DFT results

HSE06 hybrid DFT run on InGaAl3P5(100) slab in Imm2, 7.8 Å thick layer finished: calculated direct band gap = 2.411 eV
r2SCAN meta-GGA run on MgCdZnSe3(010) slab in Imm2, 6.2 Å thick layer finished: calculated direct band gap = 2.288 eV
HSE06+D3(BJ) run on ZrSn4S10 in C2/m finished: calculated direct band gap = 2.005 eV, harmonic mean of the directional hole effective masses = 0.677 m₀
WC run on Mo2SeTe3 in P2/m finished: calculated direct band gap = 0.886 eV
HISS run on SiC in R3m, 2D sheet, 2L finished: calculated direct band gap = 3.407 eV, harmonic mean of the directional hole effective masses = 1.396 m₀; vs experimental value: bulk SiC (3C, F-43m): smallest direct gap = 6.0 eV (298 K)
HSE06 hybrid DFT run on WMoS2Te2 in Pm, sheet, 1 layer finished: calculated direct band gap = 1.795 eV
HSE06 hybrid DFT run on Zr2N2O(001) slab in C2/m, 12.2 Å thick layer finished: calculated direct band gap = 3.290 eV
HSE06 hybrid DFT run on Ba2GeBi2(010) slab in C2/m, 9.2 Å thick layer finished: calculated direct band gap = 0.433 eV
r2SCAN meta-GGA run on BaMgBiH(11-20) slab in P3m1, 12.0 Å thick layer finished: calculated direct band gap = 1.562 eV
HSE12s run on Cs3TaO4 in I-42m, (100) surface, 12.2 Å film finished: calculated direct band gap = 4.248 eV
HISS+SOC run on Cs3IrH6(110) slab in Fm-3m, 6.3 Å thick layer finished: calculated direct band gap = 2.429 eV
HSE06 hybrid DFT run on SrO(10-11) slab in P63/mmc, 6.0 Å thick layer finished: calculated direct band gap = 2.959 eV; vs experimental value: bulk SrO (NaCl type, Fm-3m): smallest direct gap = 5.79 eV (single crystal, 2 K, direct gap at X point)
HSE06 hybrid DFT run on LaSbP2 in Cm, (010) surface, 4.0 Å film (remark: doubtful: the cells may differ in a second way, such as a distortion that only some of them made, so their differences needn't come from the stated change) finished: calculated direct band gap = 0.983 eV
HISS run on Sr2Sb2Te in I4/mmm, (101) surface, 8.3 Å film finished: calculated direct band gap = 0.749 eV
DFT (PBEsol) run on Cs2PdTe2 in Immm, (010) surface, 8.2 Å film finished: calculated direct band gap = 1.274 eV
HSE06 hybrid DFT run on RuFeP4 in P2/m, (110) surface, 9.7 Å film finished: calculated direct band gap = 0.292 eV
HISS+SOC run on PbClI(100) slab in P4/nmm, 9.5 Å thick layer finished: calculated direct band gap = 2.935 eV
WC run on PbAl2ZrO6(11-20) slab in P-3m1, 5.2 Å thick layer finished: calculated direct band gap = 1.683 eV
HSE06 hybrid DFT run on Rb2PBr5(100) slab in I4mm, 15.4 Å thick layer finished: calculated direct band gap = 3.359 eV
HSE06 hybrid DFT run on In4GaNAs4(100) slab in I-4, 4.5 Å thick layer finished: calculated direct band gap = 1.139 eV
HSEsol run on Ge6SnTe8 in R-3, 2D sheet, 2L finished: calculated direct band gap = 0.643 eV
evGW0@r2SCAN run on Mg8SiSn3 in Pm-3m finished: calculated direct band gap = 0.376 eV
r2SCAN+rVV10 run on BeCd3S4(100) slab in I-42m, 11.2 Å thick layer finished: calculated direct band gap = 1.093 eV
HSEsol run on KAgSe in P4/nmm, (100) surface, 4.4 Å film finished: calculated direct band gap = 1.352 eV